{"formula": "interstitial H near the interface of Si3N4 with Al0.25Ga0.75N of either polarity", "case": "N-face (000-1) Al0.25Ga0.75N/Si3N4 interface 2, 5.8 Å on the Al0.25Ga0.75N side, bonded to 1 N in charge state +1, to 3 Al in charge state -1", "xc": "TASK", "remark": "one site in one model; one charge is only metastable; the H stays a proton, with its electrons on the stack's own atoms; the same calculation in HSE06 missed its lab check", "ε(+1/0) − E_VBM, Al0.25Ga0.75N [eV]": 4.29}